First-principles data

PuRuAsH₂ (#63) by DFT (r2SCAN) → Ru–H nearest-neighbor distance 1.72 Å, Pu–H nearest-neighbor distance 2.33 Å, Ru–As nearest-neighbor distance 2.61 Å
Ag₂CuSnSe₃S (#8) by r²SCAN+rVV10 → n(Ag 4d) per atom summed over filled states 9.8, E_F-referenced center of mass of the occupied Ag 4d partial DOS -3.69 eV, n(Cu 3d) per atom summed over filled states 9.6, E_F-referenced center of mass of the occupied Cu 3d partial DOS -2.11 eV, n(Sn 5s) per atom summed over filled states 1.3, E_F-referenced center of mass of the occupied Sn 5s partial DOS -8.32 eV
PrIr₃B₂ (#191) by DFT (r2SCAN) → DOS at the Fermi level 0.39 per eV per atom
Hf₂Zn₃Ga₃ (#47) by DFT (r2SCAN) → lightness in the CIE L*a*b* color space 79, CIE 1976 a* coordinate -1, CIELAB b* (+ yellow, − blue) -2, metric chroma C*_ab 2
AgCdGaF₆ (#163) by DFT (r2SCAN) → n(Ag 4d) per atom summed over filled states 10, silver 4d band centre (filled states only, valence band top at zero) -0.57 eV, n(Cd 4d) per atom summed over filled states 10, cadmium 4d band centre (filled states only, valence band top at zero) -6.98 eV, n(Ga 4s) per atom summed over filled states 0.4, gallium 4s band centre (filled states only, valence band top at zero) -7.28 eV
Sb2O2(SO4) (P21212) by r²SCAN+rVV10 → m_h* (DOS) 5.4 mₑ, N_v at 300 K 3.2e+20 per cm³, ΔE(VB1–VB2) 0.00 eV
C₇H₄Cl₂N₄ (#14) by r²SCAN+rVV10 → avg. Bader charge (C) 0.24 e, avg. Bader charge (H) 0.14 e, avg. Bader charge (N) -0.46 e, avg. Bader charge (Cl) -0.20 e
Hf₂ZnSi (#11) by DFT (r2SCAN) → stiffness coefficient c44 142 GPa, stiffness coefficient c55 84.5 GPa, stiffness coefficient c66 89.2 GPa, stiffness coefficient c15 -17.4 GPa, stiffness coefficient c25 16.0 GPa, stiffness coefficient c35 -18.2 GPa